First-principles data

formula; space group; method; result
Ba2Ti11O24; P1; r2SCAN+rVV10; "crystallographic density D_x 4.43 g/cc; decomposition energy ΔE_d (compound minus competing phases) 34 meV per atom; cohesive energy of the solid 6.82 eV/atom"
Zr3TcPd2; P4/mmm; r2SCAN; "crystallographic density D_x 8.85 g/cc; decomposition energy ΔE_d (compound minus competing phases) 30 meV per atom; cohesive energy of the solid 5.86 eV/atom; DOS(E_F) 0.66 per eV per atom"
D024 ZrPt3; P63/mmc; r2SCAN; "crystallographic density D_x 17.25 g/cc; decomposition energy ΔE_d (compound minus competing phases) -139 meV per atom; cohesive energy of the solid 6.80 eV/atom; DOS(E_F) 0.11 per eV per atom"
Ca3WO6; P21/c; r2SCAN; "crystallographic density D_x 5.17 g/cc; decomposition energy ΔE_d (compound minus competing phases) 8 meV per atom; cohesive energy of the solid 6.19 eV/atom"
Ga2TeS2; I41md; r2SCAN; "crystallographic density D_x 4.21 g/cc; decomposition energy ΔE_d (compound minus competing phases) -21 meV per atom; cohesive energy of the solid 3.45 eV/atom"
TlBa2RuO6; Fm-3m; r2SCAN; "crystallographic density D_x 7.74 g/cc; cohesive energy of the solid 4.84 eV/atom"
Ti3Ni13; P-6m2; r2SCAN; "crystallographic density D_x 8.42 g/cc; decomposition energy ΔE_d (compound minus competing phases) 42 meV per atom; cohesive energy of the solid 4.95 eV/atom; DOS(E_F) 0.85 per eV per atom"
Y3SiTe2; Immm; r2SCAN+rVV10; "crystallographic density D_x 5.47 g/cc; decomposition energy ΔE_d (compound minus competing phases) 20 meV per atom; cohesive energy of the solid 5.24 eV/atom; DOS(E_F) 0.33 per eV per atom"